Simulation summary

formula, symmetry, system, functional, remark, result
"La/V co-substituted Pca2₁ ZrO2 (La on 3.12% of cation sites, V on 3.12% of cation sites)", -, "stress-free, one quasi-random Zr30LaVO64 cell", r2SCAN, not checked against measurements, average high-frequency dielectric constant ε∞ 5.09
gaseous TeI3, -, name: tellurium triiodide, G0W0@ωB97X-D3(BJ)//ωB97X-D3(BJ), not checked against measurements, "binding energy of the occupied level numbered 7 from the HOMO, degenerate sets counted once 10.3 eV; binding energy of the occupied level numbered 8 from the HOMO, degenerate sets counted once 10.7 eV; binding energy of the occupied level numbered 9 from the HOMO, degenerate sets counted once 11.4 eV; binding energy of the occupied level numbered 10 from the HOMO, degenerate sets counted once 12.0 eV; binding energy of the occupied level numbered 11 from the HOMO, degenerate sets counted once 12.7 eV; binding energy of the occupied level numbered 12 from the HOMO, degenerate sets counted once 12.9 eV"
In1 P1, -, "interstitial indium, in its lowest form at each charge", r2SCAN, -, (+/2+) level relative to the valence band maximum 0.59 eV; pressure coefficient of the (+2/+1) transition level relative to the valence band maximum -1 meV/GPa; rate of change with pressure of EC − ET for the (+2/+1) level 86 meV/GPa
"amorphous mixed oxide of indium, gallium and zinc in the atomic proportions 4:1:1", -, "O atom (neighbours In at 2.09 Å (which has 4 O), In at 2.14 Å (5 O), In at 2.19 Å (5 O), In at 2.29 Å (6 O); 2.28 Å from the defect) at an O vacancy (charge +2; the missing O was bonded to 4 In; nearest metals In at 2.2 Å, In at 2.4 Å, In at 2.5 Å, In at 2.7 Å and In at 3.6 Å), 1 eV broadening, energy scale calibrated to ZnO's measured peak", LAK with a full core hole on r2SCAN geometries, such values missed their lab check; a learned potential made the glass, O K-edge onset energy (σ = 0.25 Mb) 531.78 eV; centroid energy of the O K-edge absorption spectrum between 528 and 548 eV 538.32 eV; energy position of peak 1 of 3 in the O K-edge X-ray absorption near-edge structure 533.5 eV; energy of the 2nd of 3 peaks in the O K-edge XANES 538.4 eV; position of the 3rd of 3 oxygen K-edge X-ray absorption peaks 540.1 eV
amorphous In-Ga-Zn oxide (In:Ga:Zn = 1:4:1), -, "O atom (neighbours Ga at 1.93 Å (which has 4 O), Ga at 1.94 Å (4 O), In at 2.33 Å (5 O), In at 2.41 Å (5 O); 2.8 Å from the defect) at an O vacancy (charge +2; the missing O was bonded to 3 Ga; nearest metals Ga at 1.7 Å, Ga at 2.3 Å, Ga at 2.3 Å, Ga at 3.4 Å and Ga at 3.6 Å), 1 eV broadening, energy scale calibrated to ZnO's measured peak", r2SCAN with a full core hole, such values missed their lab check; a learned potential made the glass, O K-edge onset energy (σ = 0.25 Mb) 532.44 eV; centroid energy of the O K-edge absorption spectrum between 528 and 548 eV 538.27 eV; energy position of peak 1 of 3 in the O K-edge X-ray absorption near-edge structure 533.8 eV; energy of the 2nd of 3 peaks in the O K-edge XANES 538.3 eV; position of the 3rd of 3 oxygen K-edge X-ray absorption peaks 545.2 eV
wurtzite GaN, P63mc, "interstitial Ir, charge 0, spin 1/2, about Cs symmetry", r2SCAN on HSE06 geometries, -, sum of Ga atomic spin populations 0.03 electrons; sum of Ir atomic spin populations 0.47 electrons; sum of N atomic spin populations 0.50 electrons
O1 Zn1, -, "substitutional silver impurity at the zinc site neighboring a substitutional silicon impurity at the zinc site, charge +2, spin 1/2, about C1 symmetry, nucleus: O with 3 Zn at 1.93 to 2.02 Å and 1 Ag at 2.09 Å, 2.09 Å from the atom with the most spin", r2SCAN on HSE06 geometries, in a test radical the isotropic part was over 25% off the all-electron value, ¹⁷O isotropic hyperfine coupling constant -20.4 MHz; anisotropic ¹⁷O hyperfine coupling constant b (A∥ = a + 2b) -19.6 MHz
H-free amorphous silicon oxycarbide with 9 at.% C (Si42C10O64 model), -, "reaction Si-O + CH3OH → Si-OCH3 + H-O of one molecule with one Si-O bond, at one 1.67 Å bond picked for a low transition state, with the attacked Si bonded to 4 O, and the leaving O to 2 Si at an angle of 133° to the bond", PBE0-D3(BJ) on r2SCAN+rVV10 geometries, the glass is a bond-switching model, "theoretical Eg(Γ) before the molecule arrives 6.71 eV; theoretical Γ–Γ gap of the periodic cell at the reactant-complex geometry 6.72 eV; theoretical gamma-point energy gap of the simulation cell at the TS geometry 6.80 eV; theoretical Eg (supercell, Γ, product state) 6.87 eV"
IrAl, Pm-3m, "Ta migration by the vacancy mechanism, on Ir's site, paired with a vacancy of Ir", optB86b-vdW on r2SCAN geometries, not checked against measurements; an upper bound; activation energies built on it missed their lab check, "Em (3D) 4.43 eV; E_saddle,max (solute hops) − E_min (solute–vacancy pair) 2.87 eV"
HfH(NH2)Cl2(ads) → HfH(NH2)Cl(ads) + Cl(ads) on HfN(100) with mixed Hf/N termination, -, -, r2SCAN+rVV10//rev-vdW-DF2, this method puts whole depositions too far uphill, ΔE of reaction with adsorbates at infinite separation 0.66 eV
Si2H6 on Ni/Si-terminated NiSi(111) with 6.9 preadsorbed Cl atoms/nm², -, 1.16 nm² cell, rev-vdW-DF2, this method missed its lab check on clean surfaces; an adsorbed state may be short-lived; it binds differently on the clean surface, change in adsorption energy relative to the clean surface (positive = weaker binding) -0.02 eV
"amorphous mixed oxide of indium, gallium and zinc in the atomic proportions 2:3:1", -, "H atom (of a hydroxyl; nearest O at 0.972 and 1.97 Å; its O has Ga at 2.05 Å (which has 6 O), Ga at 2.12 Å (5 O), In at 2.25 Å (5 O)) at an O vacancy holding two H (charge +2; as one H on metal and a hydroxyl; the missing O was bonded to 2 In and 2 Ga; nearest metals Ga at 1.9 Å, Ga at 2.4 Å, In at 2.5 Å, In at 3.0 Å and In at 3.4 Å)", HSE06 on r2SCAN geometries, "such values missed their lab check, which had only other elements; a learned potential made the glass", C_Q(²H) 0.272 MHz; asymmetry parameter of the nuclear quadrupole interaction 0.03
"amorphous mixed oxide of indium, gallium and zinc in the atomic proportions 1:3:6", -, "O atom (bonded to 2 Ga and 1 Zn at 1.89 to 1.94 Å), defect-free, quenched sample 6", HSE06 on r2SCAN geometries, such values missed their lab check; a learned potential made the glass, ¹⁷O quadrupolar coupling constant C_Q 5.65 MHz
amorphous SiOCN with 11% H (modelled as Si40O40N18C10H14), -, "reaction Si-O + HCl → Si-Cl + H-O of one molecule with one Si-O bond, at one 1.66 Å bond picked as typical, with the attacked Si bonded to 2 O, 1 N and 1 C, and the leaving O to 2 Si at an angle of 120° to the bond", r2SCAN on r2SCAN+rVV10 geometries, the same calculation in r2SCAN+rVV10 missed its lab check on reaction energies; the glass is a bond-switching model, ΔEr with respect to the isolated gas molecule and the empty glass host (exothermic if < 0) 2.33 eV
an O vacancy with added N near the interface of amorphous HfO2 on amorphous InGaZn4O7, -, 2.7 Å into the amorphous InGaZn4O7 from interface 1, HSE06, one site in one model; includes a wider rearrangement of the stack; a lower state of another sort isn't counted; a lower structure may be missing; the passivant doesn't stay bonded at the defect; an unsure charge correction; its depth differs with its charge; not checked against measurements, "binding energy Eb referenced to an isolated N atom, positive for a bound state, for the Fermi level at the valence band maximum of amorphous InGaZn4O7 8.92 eV; nitrogen binding energy (positive when bound, relative to the free atom) for a midgap Fermi level in amorphous InGaZn4O7 5.21 eV"
the gas-phase dissociation V(NtBu)F3⁺ → V(NtBu)F2 + F⁺, -, -, ωB97M-V//ωB97X-D3(BJ), not checked against measurements; the double hybrid and the other functionals disagree; spin-contaminated; the ion is at best metastable, ΔE_diss(0 K) 12.37 eV
"amorphous mixed oxide of indium, gallium and zinc in the atomic proportions 2:1:2", -, "O atom (bonded to 2 In and 2 Zn; 3.50 Å from the defect) at interstitial H (charge +1; as a hydroxyl; nearest metals Zn at 2.5 Å, Zn at 2.6 Å, In at 2.8 Å, In at 2.8 Å and In at 3.2 Å)", r2SCAN, such values missed their lab check; a learned potential made the glass; includes a lasting rearrangement of the glass, ¹⁷O quadrupolar coupling constant C_Q 2.08 MHz; asymmetry parameter of the nuclear quadrupole interaction 0.46
aqueous-phase deprotonation [Au(C6H5N3)(H2O)3]³⁺ → [Au(C6H5N3)(OH)(H2O)2]²⁺ + H⁺, -, "ligand, in any protonation state: benzotriazole", DLPNO-CCSD(T)/CBS//B3LYP-D4 plus ωB97M-V/SMD solvation with no outer waters and a literature proton hydration energy, the same calculation in ωB97M-V/SMD missed its lab check; the method's mean absolute error on like measurements is 4.4 log units, acid dissociation exponent at 25 °C -19.6
"Ge(100)-(2×1), with one H on each dimer atom, after replacing 6.3 H per nm² by F", -, "removal of one surface atom as GeF2(g), 1.28 nm² cell", HSE06//r2SCAN+rVV10, not checked against measurements; an upper bound, "ΔE_removal at the most favorable site found, with any ligands drawn from the surface 2.62 eV"
θ-Al2O3, C2/m, "interstitial Ar, in the lowest form on its migration path", HSE06, not checked against measurements, "P_min (q = 0), lowest principal value of the elastic dipole tensor Pij (P > 0 for expansion) 15.9 eV; intermediate eigenvalue of the elastic dipole tensor in charge state 0 (positive for lattice expansion) 24.2 eV; largest principal value of the elastic dipole tensor in charge state 0 (positive for lattice expansion) 27.4 eV"
"gallium zinc oxide (amorphous, 1 Ga per 2 Zn)", -, "Zn atom (bonded to 4 O at 1.91 to 2.06 Å) (the 3rd highest in coupling of 3 such), defect-free, quenched sample 4", HSE06 on r2SCAN geometries, such values missed their lab check; a learned potential made the glass, ⁶⁷Zn NQCC (C_Q) -23.7 MHz
Hf1 O4 Zr1, "Pc, monoclinic", "substitutional scandium impurity at the hafnium site neighboring a substitutional silicon impurity at the hafnium site, polar orthorhombic phase, Hf and Zr in alternate (001) planes, charge -1", r2SCAN, -, "O QTAIM charge (single atom, 3.7 Å from the defect centre, higher-valued of 2 site types there) -1.26 e; q_Bader(O) for one atom 3.8 Å from the defect center -1.32 e; q_Bader(Hf) for one atom 4.4 Å from the defect center 2.65 e; q_Bader(Zr) for one atom 5.2 Å from the defect center 2.66 e"
elementary step Si2H6* → SiH3SiH2* + H* on Mo3Si(110) (Si termination) with PF3 pre-adsorbed at 3.7 per nm², -, 1.35 nm² cell, r2SCAN+rVV10//rev-vdW-DF2, "not checked against measurements; the layer rearranges into a higher form than its reference, and a lower one may exist", ΔE of reaction with adsorbates at infinite separation -0.63 eV
zinc-blende BAs, -, "substitutional copper impurity at the boron site, charge -2", HSE06 (partly with r2SCAN force constants) + T-matrix, not checked against measurements, "lowest resonant phonon-scattering frequency, sharp or broad, from the scattering phase shifts 3.5 THz"
2H-WSe2, -, "substitutional chlorine impurity at the selenium site neighboring a substitutional molybdenum impurity at the tungsten site, 2H polytype, at the measured lattice, charge +1, Cs symmetry, local vibrational mode: the only one", PBEsol, -, harmonic vibrational wavenumber 330 cm⁻¹
surface reaction SiH3N(CH3)2* → SiH2N(CH3)2* + H* over CoSi(100) (Co/Si termination) at an acac coverage of 2.6 per nm², -, "1.56 nm² cell, acac: acetylacetonate", harmonic transition-state theory on RPBE//rev-vdW-DF2, "any barrier to entering the layer is left out; may be too fast, as any rise to the separated fragments isn't counted", "log₁₀ of the reaction probability per gas-surface collision at 300 °C, without blocking by the layer -16.1"
gaseous Ir(hfac)(C2H4), -, name: (ethylene)(hexafluoroacetylacetonato)iridium, G0W0@ωB97X-D3(BJ)//ωB97X-D3(BJ), not checked against measurements, "binding energy of the occupied level numbered 13 from the HOMO, degenerate sets counted once 15.5 eV; binding energy of the occupied level numbered 14 from the HOMO, degenerate sets counted once 16.1 eV; binding energy of the occupied level numbered 15 from the HOMO, degenerate sets counted once 16.1 eV; binding energy of the occupied level numbered 16 from the HOMO, degenerate sets counted once 16.2 eV; binding energy of the occupied level numbered 17 from the HOMO, degenerate sets counted once 16.3 eV; binding energy of the occupied level numbered 18 from the HOMO, degenerate sets counted once 16.9 eV"
wet-etch step in which aqueous OH⁻ breaks the Si-O bond of the SiO2 cluster model Si(OH)F2-OSiH3, -, "no further explicit waters, etchant at 1 mol/L, associative path", r2SCAN-D4/SMD//B3LYP-D4, "this method missed its lab check; with so few waters the separated reactants lie too high, so the etchant seems too reactive", "ΔG of the reactant complex vs. separated reactants (25 °C) -90.7 kJ mol⁻¹; ΔG_TS1 referenced to the separate reactants (Si–O bond making and H transfer, T = 25 °C) -20.8 kJ mol⁻¹; Gibbs free energy of the intermediate (adduct) relative to the separated reactants at 25 °C -115.9 kJ mol⁻¹; ΔG‡(TS2) with respect to the separated reactants for Si–O bond scission at 25 °C -52.7 kJ mol⁻¹; relative Gibbs energy of the post-reaction complex (25 °C, separated reactants as zero) -83.5 kJ mol⁻¹"
adsorbate-free Re(0001) surface, -, "ordered monolayer of the thiol C12H26S (R-SH → RS* + ½ H2, R = dodecyl), 4.36 molecules per nm², 2 per cell", r2SCAN+rVV10 on rev-vdW-DF2 geometries, not checked against measurements, SAM formation energy per molecule vs the unfunctionalized surface and gas-phase precursor (negative if exothermic) -3.21 eV; substrate workfunction (WF) before SAM deposition 5.17 eV
HfB2, P6/mmm, "Be migration by the vacancy mechanism, on Hf's site, paired with a vacancy of Hf", r2SCAN, -, beryllium Bader net charge in the minimum-energy state 1.61 e; Be magnetic moment in the lowest-energy configuration 0 μB; ΔV_rel (ground state) -4.6 Å3; minimum Be-B distance in the ground state 1.93 Å
parallel-plate capacitor of wurtzite-type Al0.67Sc0.33N(0001) with both Pt(111) plates grounded, -, "8 cation planes thick, ordered alloy with zigzag chains of the rarer cation, fcc Pt strained to fit the film, abrupt single-domain model, with Ta in place of the metal of the electrode's first plane at its top interface, polarized away from the top interface", LDA on r2SCAN+rVV10 geometries, not checked against measurements; an electrode reconstructed, out-of-plane electric field Ez inside the film (negative if antiparallel to P) 7.6 MV/cm
an extra Ir atom in amorphous Zr2Al2O7, -, "charge 0, mean over cells' lowest sites", DD-PBE0 on r2SCAN geometries, not checked against measurements; a learned potential made the glass, E_sol (ref. free Ir atom) -2.37 eV